DFT results

compound  system  method  remark  result
atomic N adsorbed on bare monoclinic HfO2(001)  coverage 0.95 per nm²  r2SCAN+rVV10  not checked against measurements; the surface is metastable, as it has a lower form; a bond of the surface opens  adsorption energy, defined as E(adsorbate/surface) − E(surface) − E(free adsorbate) -2.54 eV; ΔE_ads relative to ½ N₂(g) 2.25 eV
CF4 adsorbed on bare Cu(111)  coverage 1.14 per nm², intact  r2SCAN+rVV10  this method missed its lab check  adsorption energy, defined as E(adsorbate/surface) − E(surface) − E(free adsorbate) -0.21 eV
HCl on 1 ML H-capped Ge(111) (one H atop each top Ge)  coverage 0.80 per nm², intact  r2SCAN+rVV10  not checked against measurements  adsorption energy, defined as E(adsorbate/surface) − E(surface) − E(free adsorbate) -0.13 eV
TiBr₄/C54-TiSi₂(111) (Si-terminated)  -  optB88-vdW//rev-vdW-DF2  the same calculation in rev-vdW-DF2 missed its lab check; some starts fell apart, so it may be short-lived  energy of adsorption (negative = exothermic) -0.98 eV; reaction energy of formation from solid titanium, gaseous HBr and gaseous H₂ -6.14 eV